- Si: silicon with 2 B and 1 N added, and 2 Si removed, in charge state −1, structure 2b5979: PBEsol energy difference ΔE with respect to the starting configuration -2.01 eV